crystal, system, functional, remark, "Franck–Condon energy EFC in final charge state -1, from the ground-state geometry of initial charge state -2 [eV]"
m-HfO2, "interstitial Co atom, spin magnetic moments of 0 and 1 μB in charge states -1 and -2, respectively", HISS, a lower electronic state was found; one charge is never the lowest (negative U); such values missed their lab check, 3.08